Calculated properties

Calculations on orthorhombic SnWO4 with r2SCAN+rVV10 yield a mass density of 7.49 g/cm^3 and an atomization energy per atom of 5.94 eV per atom. With r²SCAN, we obtain for Hf2TaC2N (P4/nmm) a mass density of 13.61 g/cm^3, a decomposition energy (negative if stable) of 38 meV atom⁻¹, an atomization energy per atom of 8.03 eV per atom and a N(EF) of 0.28 per eV per atom. With r²SCAN, we obtain for Fe2AlSi (P21) a mass density of 5.84 g/cm^3, a decomposition energy (negative if stable) of 43 meV atom⁻¹, an atomization energy per atom of 4.63 eV per atom and a N(EF) of 0.35 per eV per atom. With r2SCAN+rVV10, we obtain for Bi2CuInO6 (P2/m) a mass density of 8.55 g/cm^3 and an atomization energy per atom of 4.15 eV per atom.